Relaxed structures from a DFT study of these cases:
- an O vacancy with added 2 F near the interface of SiO2 on 4H-SiC(11-20)
- an O vacancy near the interface of SiO2 on 4H-SiC(11-20)

They can include metastable forms and reference structures, such as a clean host or a free molecule. Learned potentials proposed many of the starting structures, and made any amorphous part.

A periodic cell (C80F2H4O56Si106, charge +1, net moment 1 μB), relaxed in HSE06:
248
Lattice="10.6618 0 0 0 10.0772 0 0.455 0.5969 26.1351" pbc="T T T"
Si 2.805 0.153 0.63
C 2.827 2.079 0.61
C 8.109 2.119 0.553
C 6.425 9.523 0.639
Si 8.124 0.214 0.737
C 4.552 7.083 0.678
Si 6.344 7.626 0.682
Si 1.028 2.641 0.794
Si 6.336 2.731 0.796
C 0.936 4.536 0.795
C 6.335 4.601 0.847
Si 4.574 5.198 0.751
Si 9.924 5.36 0.807
C 10.053 7.228 0.757
C 1.082 9.52 0.759
Si 1.175 7.676 0.907
Si 0.133 0.175 2.232
Si 5.453 0.152 2.173
Si 3.702 2.67 2.201
Si 9.025 2.733 2.152
C 7.277 7.111 2.235
Si 9.051 7.776 2.244
C 3.678 9.621 2.204
C 9.024 9.662 2.244
C 5.463 2.039 2.277
C 0.122 2.058 2.279
C 3.686 4.554 2.261
C 9.031 4.623 2.286
Si 1.915 5.167 2.299
Si 7.256 5.229 2.326
Si 3.722 7.719 2.26
C 1.988 7.036 2.385
C 8.136 2.091 3.73
C 6.362 9.619 3.732
Si 2.804 0.171 3.75
Si 8.131 0.2 3.763
C 2.795 2.062 3.752
Si 1.016 2.684 3.802
Si 6.355 2.686 3.79
C 1.02 4.565 3.826
C 6.352 4.575 3.826
Si 4.583 5.204 3.789
Si 9.917 5.218 3.813
C 4.619 7.103 3.782
C 9.922 7.118 3.791
Si 1.04 7.724 3.828
Si 6.385 7.736 3.769
C 1.033 9.613 3.77
Si 0.137 0.172 5.304
Si 5.468 0.171 5.28
C 0.13 2.062 5.33
C 5.465 2.062 5.32
Si 3.689 2.687 5.293
Si 9.021 2.697 5.29
C 3.692 4.576 5.321
C 9.023 4.583 5.335
Si 1.92 5.208 5.336
Si 7.249 5.212 5.337
C 7.261 7.107 5.312
Si 3.705 7.728 5.304
Si 9.03 7.738 5.314
C 3.694 9.617 5.292
C 9.019 9.628 5.301
C 1.93 7.102 5.351
Si 2.802 0.171 6.826
Si 8.132 0.177 6.83
C 2.797 2.065 6.837
C 8.129 2.07 6.835
Si 6.354 2.691 6.845
Si 4.586 5.21 6.843
C 4.593 7.104 6.838
Si 6.366 7.731 6.834
C 1.026 9.62 6.845
C 6.357 9.619 6.826
Si 1.022 2.691 6.856
C 1.027 4.578 6.867
C 6.358 4.579 6.867
Si 9.917 5.214 6.853
C 9.922 7.109 6.851
Si 1.034 7.732 6.86
C 5.462 2.066 8.384
C 10.793 2.069 8.4
Si 3.687 2.69 8.364
Si 9.019 2.694 8.37
C 3.693 4.577 8.377
C 9.026 4.581 8.384
Si 1.92 5.213 8.386
Si 7.254 5.213 8.385
C 1.927 7.108 8.392
C 7.259 7.106 8.373
Si 3.7 7.73 8.359
Si 9.031 7.734 8.373
C 3.69 9.619 8.367
C 9.021 9.622 8.37
Si 5.466 10.248 8.357
Si 10.795 10.254 8.374
C 2.788 2.061 9.906
C 8.127 2.068 9.914
Si 1.016 2.698 9.933
Si 6.354 2.691 9.908
C 1.031 4.583 9.925
C 6.362 4.579 9.928
Si 4.591 5.212 9.891
Si 9.919 5.215 9.902
C 4.597 7.103 9.885
C 9.929 7.108 9.909
Si 1.036 7.736 9.912
Si 6.373 7.729 9.895
C 1.018 9.627 9.916
C 6.354 9.618 9.897
Si 2.793 10.246 9.894
Si 8.13 10.25 9.896
Si 3.684 2.691 11.408
Si 9.018 2.695 11.44
C 3.698 4.569 11.424
C 9.03 4.58 11.435
Si 1.928 5.223 11.443
Si 7.263 5.212 11.449
C 1.933 7.115 11.447
C 7.289 7.101 11.426
Si 3.705 7.727 11.399
Si 9.056 7.74 11.437
C 3.682 9.616 11.433
C 9.017 9.626 11.432
Si 5.452 10.246 11.417
Si 10.789 10.265 11.447
C 5.452 2.066 11.453
C 10.79 2.087 11.501
Si 4.614 5.211 12.934
Si 9.935 5.241 12.935
C 4.655 7.063 12.868
Si 6.396 7.729 12.93
C 6.326 9.611 12.938
C 2.748 2.035 12.96
C 8.106 2.046 12.978
Si 1.012 2.739 13.05
Si 6.369 2.689 12.963
C 1.056 4.633 13
C 6.373 4.569 13.031
C 9.95 7.121 12.988
Si 1.066 7.764 12.985
C 1.001 9.636 12.986
Si 2.774 10.217 12.968
Si 8.099 10.222 12.956
Si 3.729 2.74 14.281
C 3.563 4.552 14.35
Si 8.997 2.734 14.427
C 9.051 4.61 14.448
Si 3.856 7.67 14.377
C 3.718 9.515 14.449
C 8.984 9.556 14.446
C 5.421 2.006 14.477
Si 7.309 5.284 14.497
Si 1.908 5.391 14.53
C 7.243 7.141 14.5
C 2.061 7.245 14.514
Si 9.01 7.698 14.515
Si 5.46 10.167 14.492
Si 10.693 10.225 14.485
C 10.742 2.045 14.572
H 8.493 9.942 15.347
O 5.813 2.626 15.719
O 4.746 7.251 15.71
O 3.051 9.533 15.748
O 0.952 5.077 15.793
O 9.686 6.924 15.838
O 0.557 9.495 15.845
O 6.192 9.463 15.781
H 3.33 2.381 15.894
F 6.696 4.936 15.927
Si 10.005 5.319 15.896
Si 1.783 8.446 15.95
O 8.516 2.324 15.953
O 0.393 2.436 15.955
Si 6.273 7.817 15.966
Si 4.621 2.66 16.793
Si 9.742 2.8 16.926
O 9.63 4.416 17.194
O 1.663 7.665 17.343
O 6.894 7.487 17.425
O 4.357 4.031 17.529
F 4.636 1.349 17.619
O 9.731 2.069 18.326
Si 1.667 7.873 18.95
Si 7.114 8.088 18.934
O 8.548 8.844 18.989
Si 4.471 4.245 19.155
O 5.806 9.018 19.16
O 3.225 8.149 19.25
O 0.549 8.988 19.301
O 6.026 4.384 19.483
O 3.911 2.896 19.745
O 3.599 5.454 19.691
O 3.773 10.474 19.844
Si 9.277 2.13 19.877
O 1.307 6.573 19.857
Si 4.39 9.02 19.929
O 7.727 2.513 20.043
Si 9.769 9.225 20.003
O 7.154 7.036 20.151
O 9.569 0.674 20.45
O 1.653 1.886 20.401
Si 3.24 1.696 20.542
O 10.124 3.212 20.714
Si 6.848 3.686 20.702
Si 2.388 5.746 20.742
Si 0.925 2.991 21.332
O 1.713 4.401 21.3
O 7.726 4.84 21.384
O 9.732 8.429 21.396
O 4.613 8.571 21.452
Si 7.162 6.332 21.611
O 5.812 3.145 21.787
O 3.015 6.554 21.997
O 3.644 1.721 22.09
O 5.648 6.297 22.197
Si 4.397 7.3 22.418
O 8.103 7.022 22.722
Si 5.018 2.176 22.791
O 0.947 2.365 22.821
Si 8.999 8.36 22.83
O 5.926 0.897 23.067
O 8.021 9.59 23.159
O 4.374 7.834 23.934
Si 7.237 0.659 23.979
O 8.104 2.033 23.971
O 10.138 8.275 23.983
O 4.623 2.951 24.131
O 10.043 3.818 24.12
Si 0.854 3.168 24.211
O 2.249 4.012 24.36
O 7.591 4.563 24.477
Si 8.649 3.316 24.795
Si 3.651 3.681 25.17
Si 3.956 8.337 25.399
Si 10.304 8.979 25.422
O 6.501 10.478 25.427
Si 7.764 5.797 25.541
O 7.439 7.415 25.487
O 3.876 9.976 25.496
O 9.145 10.109 25.548
O 4.305 5.115 25.576
O 0.963 9.958 25.555
O 0.769 2.461 25.664
O 9.369 5.665 25.718
O 2.467 7.742 25.728
H 6.029 2.886 25.768
H 1.917 5.531 26.06

A periodic cell (C80F2H4O56Si106), relaxed in HSE06:
248
Lattice="10.6618 0 0 0 10.0772 0 0.455 0.5969 26.1351" pbc="T T T"
C 8.113 2.12 0.545
Si 2.808 0.16 0.64
C 2.828 2.081 0.6
C 6.426 9.523 0.626
Si 8.125 0.215 0.735
Si 4.579 5.194 0.742
C 4.559 7.081 0.675
Si 6.351 7.625 0.684
Si 1.025 2.635 0.767
Si 6.338 2.73 0.785
C 0.939 4.532 0.791
C 6.342 4.6 0.841
Si 9.93 5.356 0.805
C 10.06 7.226 0.752
C 1.09 9.518 0.768
Si 1.187 7.673 0.901
Si 9.023 2.729 2.149
Si 5.453 0.148 2.17
Si 0.131 0.17 2.235
Si 3.7 2.667 2.194
C 7.278 7.107 2.238
Si 9.053 7.771 2.245
C 3.679 9.615 2.208
C 9.02 9.657 2.244
C 5.463 2.035 2.267
C 0.12 2.053 2.261
C 3.688 4.55 2.255
C 9.031 4.62 2.283
Si 1.915 5.158 2.299
Si 7.255 5.224 2.328
Si 3.724 7.712 2.261
C 1.989 7.028 2.383
C 2.792 2.054 3.742
C 8.132 2.083 3.725
C 6.358 9.611 3.732
Si 2.801 0.162 3.754
Si 8.127 0.19 3.767
Si 1.012 2.674 3.794
Si 6.35 2.676 3.79
C 1.017 4.556 3.824
C 6.349 4.567 3.826
Si 4.579 5.195 3.793
Si 9.912 5.209 3.817
C 4.615 7.094 3.785
C 9.918 7.11 3.792
Si 1.038 7.714 3.83
Si 6.381 7.728 3.776
C 1.029 9.604 3.771
Si 0.129 0.159 5.309
Si 5.46 0.158 5.287
C 0.122 2.049 5.321
C 5.458 2.051 5.318
Si 3.68 2.674 5.29
Si 9.012 2.684 5.293
C 3.685 4.565 5.324
C 9.015 4.572 5.335
Si 1.911 5.194 5.343
Si 7.24 5.199 5.346
C 7.253 7.096 5.319
Si 3.698 7.715 5.313
Si 9.022 7.725 5.322
C 3.686 9.603 5.295
C 9.011 9.616 5.304
C 1.921 7.089 5.353
Si 8.12 0.161 6.839
C 2.786 2.049 6.822
C 8.117 2.054 6.833
C 4.581 7.087 6.846
Si 6.354 7.715 6.848
C 1.014 9.603 6.848
C 6.345 9.604 6.833
Si 2.792 10.232 6.833
Si 1.01 2.673 6.856
Si 6.341 2.674 6.856
C 1.016 4.562 6.87
C 6.346 4.563 6.873
Si 4.573 5.194 6.86
Si 9.904 5.198 6.863
C 9.909 7.094 6.856
Si 1.023 7.715 6.87
C 5.446 2.047 8.39
C 10.774 2.049 8.393
Si 3.669 2.67 8.358
Si 9 2.674 8.377
C 3.68 4.559 8.393
C 9.01 4.562 8.388
Si 1.906 5.191 8.401
Si 7.235 5.193 8.402
C 1.911 7.086 8.398
C 7.241 7.088 8.385
Si 3.686 7.707 8.376
Si 9.015 7.714 8.387
C 3.675 9.595 8.371
C 9.003 9.603 8.377
Si 5.449 10.23 8.374
Si 10.779 10.233 8.383
C 2.771 2.037 9.87
C 8.1 2.045 9.91
Si 0.996 2.669 9.935
Si 6.328 2.667 9.936
C 1.014 4.557 9.934
C 6.343 4.556 9.941
Si 4.571 5.185 9.934
Si 9.9 5.191 9.915
C 4.58 7.075 9.9
C 9.908 7.085 9.918
Si 1.018 7.711 9.927
Si 6.351 7.709 9.916
C 0.998 9.603 9.923
C 6.331 9.599 9.915
Si 2.778 10.221 9.905
Si 8.106 10.229 9.909
Si 3.653 2.66 11.389
Si 8.974 2.67 11.446
C 9.005 4.558 11.44
C 7.259 7.086 11.449
Si 3.689 7.682 11.427
C 3.664 9.571 11.44
C 8.985 9.601 11.444
C 5.427 2.046 11.482
C 10.74 2.057 11.487
C 3.685 4.54 11.473
Si 1.916 5.187 11.464
Si 7.231 5.189 11.471
C 1.913 7.08 11.452
Si 9.031 7.715 11.454
Si 5.424 10.229 11.452
Si 10.759 10.236 11.459
C 2.69 1.99 12.811
Si 9.935 5.209 12.935
C 4.625 7.001 12.906
C 8.056 2.024 12.979
Si 0.984 2.696 13.027
C 6.352 4.547 13.047
C 1.046 4.595 13.011
C 9.933 7.091 12.993
Si 1.053 7.72 13
Si 6.355 7.712 12.961
C 0.974 9.593 12.991
C 6.279 9.609 12.99
Si 2.74 10.194 12.959
Si 8.059 10.204 12.975
Si 6.303 2.669 13.054
Si 4.567 5.123 13.053
Si 3.512 2.509 14.315
Si 8.965 2.704 14.413
C 9.049 4.583 14.433
Si 3.84 7.66 14.4
Si 7.321 5.262 14.473
C 7.23 7.117 14.513
C 2.054 7.18 14.519
Si 8.994 7.675 14.518
C 3.69 9.506 14.472
C 8.962 9.531 14.452
Si 10.675 10.189 14.493
C 5.31 2.045 14.58
C 10.705 2.009 14.566
C 3.604 4.431 14.596
Si 1.921 5.297 14.556
Si 5.416 10.213 14.581
H 2.803 1.854 15.42
H 8.473 9.912 15.356
O 4.752 7.245 15.728
O 0.917 5.054 15.802
O 9.663 6.9 15.842
O 0.534 9.432 15.842
O 3.033 9.45 15.776
O 6.177 9.453 15.827
O 8.433 2.316 15.93
O 0.306 2.417 15.949
O 5.346 2.717 15.88
F 6.749 4.841 15.896
Si 9.981 5.294 15.891
Si 1.761 8.382 15.946
Si 6.277 7.812 15.983
Si 4.273 3.935 16.277
Si 9.661 2.789 16.909
F 2.967 3.345 16.992
O 9.565 4.404 17.186
O 6.956 7.493 17.426
O 1.672 7.613 17.351
O 4.793 4.843 17.495
O 9.654 2.062 18.314
Si 1.743 7.863 18.942
Si 7.207 8.119 18.919
O 8.624 8.917 18.969
Si 4.742 4.46 19.063
O 3.293 8.206 19.214
O 5.895 9.027 19.164
O 0.626 8.969 19.318
O 4.196 2.986 19.361
O 3.914 0.506 19.591
O 6.263 4.497 19.553
Si 9.376 2.161 19.898
O 3.825 5.489 19.873
O 1.449 6.554 19.852
Si 4.449 9.113 19.862
Si 9.849 9.258 19.993
Si 3.453 1.874 20.23
O 1.856 2.082 20.208
O 7.848 2.53 20.219
O 7.306 7.087 20.15
O 9.734 0.712 20.46
O 10.286 3.257 20.647
Si 6.997 3.765 20.786
Si 2.533 5.792 20.789
Si 1.095 3.043 21.26
O 1.846 4.465 21.371
O 9.762 8.462 21.388
O 4.597 8.73 21.424
O 7.861 4.925 21.479
Si 7.247 6.408 21.616
O 3.806 1.874 21.802
O 5.936 3.286 21.877
O 3.067 6.677 22.037
O 5.713 6.451 22.146
Si 4.454 7.44 22.389
Si 5.065 2.242 22.717
O 1.058 2.378 22.747
O 8.147 7.087 22.767
Si 9.042 8.418 22.824
O 5.928 0.934 23.03
O 8.051 9.64 23.144
O 4.444 7.928 23.925
Si 7.226 0.683 23.957
O 8.098 2.048 23.973
O 10.183 8.324 23.971
O 4.556 2.904 24.084
O 10.059 3.781 24.064
Si 0.884 3.158 24.152
O 2.247 4.042 24.36
O 7.607 4.568 24.474
Si 8.67 3.322 24.781
Si 3.65 3.675 25.149
Si 3.977 8.361 25.396
Si 10.32 8.991 25.426
O 6.505 10.472 25.408
Si 7.779 5.797 25.539
O 7.461 7.415 25.497
O 3.885 9.996 25.507
O 0.788 2.459 25.619
O 4.329 5.099 25.56
O 0.981 9.963 25.562
O 9.161 10.116 25.553
O 9.387 5.645 25.708
O 2.489 7.753 25.717
H 6.025 2.89 25.755
H 1.916 5.532 26.056

A periodic cell (C80F2H4O56Si106, charge +2), relaxed in HSE06:
248
Lattice="10.6618 0 0 0 10.0772 0 0.455 0.5969 26.1351" pbc="T T T"
Si 2.808 0.153 0.625
C 2.833 2.08 0.606
C 8.112 2.119 0.552
C 6.426 9.524 0.635
Si 8.128 0.215 0.733
Si 4.577 5.2 0.749
C 4.555 7.084 0.679
Si 6.347 7.626 0.679
Si 1.032 2.641 0.789
Si 6.34 2.731 0.793
C 0.939 4.536 0.794
C 6.338 4.601 0.845
Si 9.927 5.36 0.802
C 10.055 7.228 0.755
C 1.085 9.52 0.756
Si 1.177 7.676 0.904
Si 9.029 2.733 2.148
Si 0.135 0.176 2.228
Si 5.456 0.153 2.169
Si 3.706 2.671 2.196
C 7.28 7.111 2.235
Si 9.054 7.776 2.241
C 3.681 9.621 2.203
C 9.026 9.662 2.243
C 5.467 2.039 2.277
C 0.126 2.059 2.278
C 3.689 4.554 2.264
C 9.034 4.623 2.285
Si 1.918 5.168 2.295
Si 7.259 5.229 2.321
Si 3.725 7.72 2.257
C 1.991 7.037 2.385
Si 2.807 0.172 3.745
C 8.139 2.091 3.73
C 6.365 9.619 3.732
Si 8.134 0.2 3.759
C 2.799 2.062 3.752
Si 1.02 2.685 3.798
Si 6.359 2.686 3.787
C 1.023 4.565 3.827
C 6.356 4.575 3.827
Si 4.588 5.206 3.785
Si 9.92 5.219 3.809
C 4.621 7.103 3.782
C 9.925 7.118 3.791
Si 1.043 7.725 3.825
Si 6.388 7.736 3.766
C 1.036 9.613 3.769
Si 0.139 0.172 5.299
Si 5.471 0.171 5.276
C 0.133 2.062 5.331
C 5.469 2.062 5.321
Si 3.694 2.687 5.288
Si 9.024 2.698 5.287
C 3.694 4.576 5.325
C 9.026 4.583 5.336
Si 1.923 5.21 5.331
Si 7.253 5.214 5.332
C 7.264 7.108 5.313
Si 3.708 7.729 5.3
Si 9.033 7.739 5.31
C 3.697 9.617 5.292
C 9.022 9.628 5.301
C 1.933 7.103 5.351
Si 2.804 0.171 6.82
Si 8.134 0.177 6.826
C 2.8 2.064 6.836
C 8.132 2.07 6.837
Si 6.358 2.691 6.842
Si 4.594 5.214 6.838
Si 9.92 5.216 6.85
C 4.596 7.104 6.839
Si 6.369 7.733 6.83
C 1.029 9.62 6.845
C 6.36 9.619 6.826
Si 1.026 2.692 6.852
C 1.03 4.578 6.868
C 6.361 4.579 6.869
C 9.925 7.11 6.852
Si 1.036 7.733 6.856
C 5.465 2.066 8.386
C 10.794 2.07 8.4
Si 3.692 2.688 8.358
Si 9.021 2.695 8.367
C 3.694 4.574 8.383
C 9.029 4.581 8.386
Si 1.923 5.217 8.381
Si 7.26 5.216 8.38
C 1.93 7.109 8.393
C 7.261 7.107 8.374
Si 3.703 7.732 8.353
Si 9.034 7.735 8.37
C 3.693 9.619 8.367
C 9.023 9.623 8.371
Si 5.469 10.248 8.353
Si 10.796 10.253 8.368
C 2.788 2.059 9.903
C 8.129 2.068 9.916
Si 1.018 2.697 9.928
Si 6.357 2.689 9.905
C 1.03 4.583 9.924
C 6.371 4.578 9.93
Si 4.608 5.22 9.881
Si 9.92 5.219 9.899
C 4.601 7.104 9.885
C 9.93 7.109 9.912
Si 1.035 7.738 9.907
Si 6.378 7.732 9.891
C 1.019 9.627 9.917
C 6.357 9.619 9.898
Si 2.792 10.244 9.887
Si 8.133 10.25 9.893
Si 3.688 2.68 11.4
Si 9.016 2.691 11.44
C 3.687 4.559 11.414
C 9.042 4.578 11.443
Si 1.929 5.233 11.432
Si 7.267 5.216 11.449
C 1.933 7.118 11.45
C 7.29 7.102 11.43
Si 3.705 7.731 11.391
Si 9.058 7.741 11.436
C 3.684 9.616 11.43
C 9.017 9.626 11.435
Si 5.455 10.244 11.414
Si 10.787 10.263 11.443
C 5.453 2.065 11.457
C 10.789 2.086 11.499
C 2.741 2.028 12.943
Si 4.626 5.231 12.909
C 4.653 7.071 12.866
Si 6.402 7.733 12.932
C 6.326 9.612 12.941
C 8.105 2.046 12.982
Si 1.008 2.724 13.047
Si 6.369 2.685 12.966
C 1.083 4.62 12.995
C 6.369 4.566 13.035
Si 9.928 5.25 12.951
C 9.95 7.123 12.996
Si 1.063 7.771 12.982
C 0.998 9.639 12.988
Si 2.772 10.205 12.963
Si 8.1 10.222 12.959
C 3.49 4.537 14.245
Si 3.716 2.703 14.285
Si 8.996 2.733 14.433
Si 3.856 7.675 14.38
C 5.419 2.004 14.486
C 9.048 4.611 14.455
Si 7.305 5.288 14.502
C 7.24 7.141 14.504
C 2.057 7.264 14.521
Si 9.007 7.702 14.525
C 3.714 9.519 14.452
C 8.981 9.558 14.452
Si 5.462 10.16 14.495
Si 10.69 10.227 14.491
C 10.742 2.048 14.574
Si 1.885 5.432 14.557
H 8.492 9.944 15.354
O 5.791 2.614 15.737
O 4.742 7.236 15.705
O 3.052 9.541 15.749
O 0.938 5.079 15.799
O 9.68 6.925 15.847
O 6.182 9.454 15.787
H 3.294 2.433 15.863
F 6.673 4.925 15.917
Si 9.986 5.321 15.915
O 0.557 9.506 15.851
O 8.516 2.321 15.955
O 0.394 2.443 15.952
Si 6.27 7.808 15.978
Si 1.782 8.462 15.971
Si 4.604 2.656 16.814
Si 9.742 2.792 16.936
O 9.621 4.409 17.203
O 1.665 7.667 17.35
O 6.892 7.468 17.426
O 4.343 4.037 17.52
F 4.521 1.315 17.574
O 9.747 2.052 18.327
Si 7.109 8.078 18.942
Si 1.659 7.879 18.965
O 8.541 8.835 18.982
O 5.798 9.003 19.144
Si 4.463 4.254 19.161
O 3.212 8.171 19.258
O 0.534 8.99 19.296
O 6.021 4.386 19.468
O 3.9 2.894 19.719
O 3.59 5.462 19.688
Si 9.276 2.123 19.878
O 1.301 6.575 19.862
Si 4.394 9.019 19.939
O 3.811 10.485 19.866
O 7.728 2.522 20.009
Si 9.756 9.219 20.006
O 7.148 7.03 20.158
O 1.654 1.877 20.399
O 9.549 0.666 20.453
Si 3.243 1.701 20.546
O 10.124 3.204 20.712
Si 6.85 3.687 20.686
Si 2.38 5.746 20.749
Si 0.925 2.982 21.331
O 1.713 4.393 21.294
O 7.728 4.835 21.374
O 9.72 8.419 21.394
O 4.626 8.555 21.453
Si 7.161 6.323 21.619
O 5.814 3.136 21.764
O 3.013 6.55 22
O 3.638 1.751 22.095
O 5.646 6.278 22.201
Si 4.4 7.288 22.423
O 8.099 7.014 22.729
Si 5.021 2.186 22.788
O 0.946 2.359 22.82
Si 8.993 8.354 22.832
O 5.919 0.9 23.066
O 8.014 9.584 23.16
O 4.38 7.827 23.935
Si 7.232 0.658 23.974
O 8.102 2.03 23.969
O 10.137 8.273 23.98
O 4.641 2.97 24.127
O 10.045 3.816 24.118
Si 0.856 3.164 24.209
O 2.251 4.007 24.357
O 7.592 4.561 24.476
Si 8.651 3.314 24.788
Si 3.655 3.684 25.164
Si 3.958 8.336 25.397
Si 10.307 8.978 25.418
O 6.501 10.48 25.427
Si 7.767 5.796 25.537
O 7.442 7.415 25.488
O 3.88 9.975 25.494
O 9.149 10.108 25.547
O 4.302 5.12 25.579
O 0.967 9.957 25.554
O 0.771 2.459 25.664
O 9.371 5.663 25.716
O 2.47 7.74 25.728
H 6.032 2.88 25.768
H 1.92 5.531 26.058
